crystal & symmetry & system & functional & result \\
\hline
AuCrTe4 & P21/c & - & DFT-r2SCAN & formation energy -0.2 eV per atom \\
TaInAl$_2$ & I4/mmm & (213) surface plane & DFT-r2SCAN & work function 4.2 eV \\